Computed values

According to r²SCAN molecular dynamics, the recoil ejection of AlF3 from the surface of fluorinated α-Al2O3(1-102), with 8.2 terminal F and 8.2 bridging F per nm² (kick along the outward normal to the group AlF3 as a whole with ligands that it shared with its neighbours, which has 3 Al-O and 4 F-Al bonds to the surface and whose Al lies 1.57 Å below the highest atom, 1.22 nm² cell at 0 K, one trajectory after a recoil of 9.952 eV) (remark: may be off, as the trajectory didn't conserve energy well) has a force pulling the AlF3 back (at 159.21 fs) of 0.52 eV/Å, a force pulling the AlF3 back (at 201.02 fs) of 0.27 eV/Å and a force pulling the AlF3 back (at 248.85 fs) of 0.16 eV/Å.
At the rev-vdW-DF2//r²SCAN+rVV10 level, AlEt3 adsorbed on GaN(0001), with OH on three in four of the top Ga atoms and H2O on the rest (coverage 0.95 per nm², reacted: split into AlC4H11O (with OH from the surface, on O) and C2H5 (on Ga), 1 Al-C bond opened) (remark: not checked against measurements; the slab has an unscreened polarization field; counts from the monomer, though the vapour can be largely dimers; the surface is metastable, as it has a lower form; other products may be lower) shows a reactive adsorption energy from the gas (negative if exothermic) of -1.59 eV.
According to ωB97M-V/SMD//B3LYP-D4, the aqueous reaction HF + Sc(OH)2(NHScCl2(H2O))(H2O) → Sc(OH)2(NH2)(H2O) + ScFCl2(H2O) (undissociated molecules at 1 mol/L in pure water, no explicit solvent) (remark: checked against only a few measurements; the continuum hydrates HF too weakly) has a Gibbs energy of reaction at 25 °C of -101.9 kJ/mol and an electronic energy of reaction of -87.7 kJ/mol.
At the HSE06 (relaxed in HSE06) + transition-state theory with r²SCAN prefactors level, amorphous Ga2O3 containing an F_i defect (per-site values, averaged) (remark: a learned potential made the glass; not checked against measurements; a lower hop is often missed; one hop doesn't show how mobile it is) shows a log10 of the lowest-barrier hop's rate per second (charge -1, F moves to another place, at 100 °C) of -0.5, a log10 of the lowest-barrier hop's rate per second (charge -1, F moves to another place, at 250 °C) of 3.4 and a log10 of the lowest-barrier hop's rate per second (charge -1, F moves to another place, at 400 °C) of 5.5.
At the rev-vdW-DF2 level, Ru(CH3)Cp(CO)2 adsorbed on Ru(0001) precovered with 7.5 CO per nm² (supercell area of 1.59 nm²) (remark: this method missed its lab check on clean surfaces; it may split as it lands) shows a change in adsorption energy from the clean surface (positive if weaker) of 0.28 eV.
According to B3LYP-D4/C-PCM with no outer waters, aqueous [Pd(C3H4N2)2(H2O)2]²⁺ (square planar, singlet, ligand bound by 2 ring N, protonated at ring N ×2; ligand, in any protonation state: imidazole) has a O-H bond length of the most positive H of 0.974 Å, a zero-point energy of 520.9 kJ/mol and a coordination number of Pd of 4.
According to rev-vdW-DF2, the band of the Si-O stretch of O bonded to Hf and Si (mixed with the Si-O stretch of OH bonded to Si; the higher in wavenumber of 2 such; one mode per cell) at the reacting site after the step O-H* + (O)2Hf(C5H5)(NMe2)* → (O)3Hf(C5H5)* + HNMe2 (earlier: HfCp(NMe2)3 binds at O-H and loses NMe2 as HNMe2, then the grafted group loses NMe2 as HNMe2 to another O-H) on a-SiO2 terminated by OH at an areal density of 4.1 nm⁻² (1.5 nm² surface cell) (remark: such values missed their lab check in r2SCAN+rVV10; one small patch, and a learned potential made the glass; the product may have lower forms) has a harmonic wavenumber of 998 cm-1.
According to transition-state theory on RPBE with PBEsol's prefactor, a single Hf adatom at a type-A step edge (square microfacet) of Pd(111) (remark: the same calculation in r2SCAN+rVV10 missed its lab check on barriers; the adatom is metastable, as it's lower once it enters or rearranges the surface; the slab's magnetism may be an artefact) has a rate per path of hopping along the step's foot (25 °C) of 170 s⁻¹, a rate per path of hopping along the step's foot (100 °C) of 19000 s⁻¹, a rate per path of hopping along the step's foot (250 °C) of 4.1e+06 s⁻¹ and a rate per path of hopping along the step's foot (400 °C) of 8.1e+07 s⁻¹.
At the DD-r²SCAN level, B on Ge's site next to N on Ge's site in diamond-cubic Ge (Fd-3m) (net spin 2 μB at charge -2 and 1 μB at charge -3) (remark: one charge is never the lowest (negative U); the spin is unsure; it has rearranged away from the named sites; the pair isn't bound at some charges) shows a transition level above valence band (-2/-3) of 0.61 eV and a transition level below conduction band (-2/-3) of 0.10 eV.
At the optB86b-vdW on r²SCAN geometries level, interstitial Si in ZrB2 (P6/mmm) (remark: not checked against measurements; may not be converged with the cell's size; it pushes an atom of B off its site) shows a solution energy (against bulk Si) of 7.23 eV.
At the r²SCAN+rVV10 level, the etch step (*N)2SiF2 + CHF3(g) → (*N)SiF3 + *N(CHF2) (CHF3 breaking the Si-N back bond; once the site has reacted with 1 HF; the site also has a dative bond to *NH2) on β-Si3N4(0001) with 6.0 F and 6.0 NH per nm² (1.50 nm² cell) (remark: not checked against measurements) shows an adsorption energy before reaction (negative if bound) of -0.32 eV and a reaction energy (from the separated reactants to the product) of 0.15 eV.
At the LC-ωPBE-D3(BJ)/SMD//B3LYP-D4 level, Ge–O bond cleavage in Ge(OGeH3)(OH)2-OGeH3 (a cluster model of GeO2) by HF together with H3O⁺ in aqueous solution (microsolvated by 3 additional H2O, c(preassociated etchant) = 1 mol/L, associative path) (remark: this method missed its lab check; the change with temperature is unreliable) shows a log10 of the Eyring rate per bond in s⁻¹ (80 °C, 1 mol/L of preassociated etchant) of 5.9.
At the DFT-r2SCAN level, an O atom (bonded to 3 In and 1 Zn; 2.77 Å from the defect) at an O vacancy (charge +2; the missing O was bonded to 4 In; nearest metals In at 2.3 Å, In at 2.4 Å, In at 2.5 Å, In at 2.6 Å and Ga at 3.5 Å) in amorphous oxide with a metal composition of In:Ga:Zn = 3:1:2 (remark: such values missed their lab check; a learned potential made the glass) shows a quadrupole coupling C_Q of ¹⁷O of 3.62 MHz and a field-gradient asymmetry η of 0.66.
At the LAK on r²SCAN geometries level, an O atom (bonded to 3 In and 1 Ga; 3.21 Å from the defect) at an O vacancy (charge 0; the missing O was bonded to 3 In and 1 Zn; nearest metals In at 1.8 Å, Zn at 2.1 Å, In at 2.3 Å, In at 2.3 Å and Ga at 3.3 Å) in amorphous oxide with a metal composition of In:Ga:Zn = 2:1:1 (remark: such values missed their lab check; a learned potential made the glass; the sign means little, as η is near 1) shows a quadrupole coupling C_Q of ¹⁷O of 1.33 MHz.
According to RPBE, diffusion of the pair of substitutional Al and a vacancy on Si sites along the Σ11 (113)[1-10] symmetric tilt grain boundary in fluorite NiSi2 (remark: not checked against measurements) has a segregation energy from the same defect in bulk NiSi2 (negative if bound) of -0.75 eV.
At the r²SCAN+rVV10//rev-vdW-DF2 level, C(ads) on CoAl(110), Al/Co-terminated (remark: the same calculation in rev-vdW-DF2 missed its lab check; the slab's lower magnetic state isn't used) shows a formation energy (against CH4(g) and H2(g)) of 1.50 eV.